Calculated properties

* CoS (space group P6₃/mmc): DFT-PBEsol enthalpy of formation -0.25 eV/atom; vs observed: CoS (α): formation enthalpy = -19.8 kcal/mol (298 K)
* NiPt2Cu4 (space group R3m): DFT-PBEsol enthalpy of formation 0.01 eV/atom
* ordered Cs₀.₅Na₁.₅S (space group P4̄m2): DFT-PBEsol enthalpy of formation -0.95 eV/atom
* InCu₃SrS₄ (space group Ama2): SevenNet-l3i5 (machine-learned potential) enthalpy of formation -0.72 eV/atom